Formula; Case; Functional; Remark; Result
isolated slab of 6 cation layers cut parallel to the (100) plane of β-Ga2O3 (space group C2/m); (hkl) relative to a 12.2 Å × 3.0 Å × 5.8 Å cell, 2 × 1 in-plane supercell, adsorbate-free, 2 Mg on Ga sites with 1 V_O per 35 Å² cell, dopants in the slab's central layers; PBEsol on r2SCAN+rVV10 geometries; not checked against measurements; "solution energy (taking up rock-salt MgO and giving off β-Ga2O3) 0.894 eV per Mg; unsigned change in vacuum-level step relative to the undoped film 0.14 eV"
slab model of the orthorhombic Pca21 Hf0.5Zr0.5O2 (100) surface (free-standing, 6 cation layers); polar c axis, alternate Hf and Zr layers, 1 × 2 in-plane cell, bare surfaces, 1 Mg-for-Hf substitution and 1 O vacancy per 51 Å² cell, dopants in the outermost cation plane at the face that had the lower vacuum level before doping; PBEsol on r2SCAN+rVV10 geometries; not checked against measurements; "Mg doping energy relative to NaCl-structure MgO as reactant and monoclinic HfO2 as product 0.082 eV per Mg; vacuum-level step of the doped film minus that of the undoped film (each as the originally higher-level face minus the other) 0.10 eV"